The band of the antisymmetric deformation of CH3 bonded to C (mixed with the scissor of CH2 bonded to C and N; 4 modes per cell) at the reacting site after the step O-H* + O-Hf(NEtMe)3* → (O)2Hf(NEtMe)2* + HNEtMe (earlier: Hf(NEtMe)4 binds at O-H and loses NEtMe as HNEtMe) on a-SiO$_2$ surface at a coverage of 4.1 OH/nm² (1.5 nm² cell) was studied in DFT (PBEsol) (remark: not checked against measurements; one small patch, and a learned potential made the glass; the product may have lower forms; rough, from few k-points), where its integrated IR absorption intensity per cell, summed over both in-plane polarisations equals 28 km/mol. The band of the symmetric Ge-H stretch of GeH3 bonded to Si (2 modes per cell) at the reacting site after the step Ge2H6(g) → GeH3* + GeH3* (at the two atoms of one dimer (bare Si and bare Si)) on H/Si(001)-(2×1) (fully covered apart from the reacting sites) (2.4 nm² cell) was studied in DFT (PBEsol) (remark: not checked against measurements; the product may have lower forms), where its IR intensity per cell with the field normal to the surface equals 44 km/mol.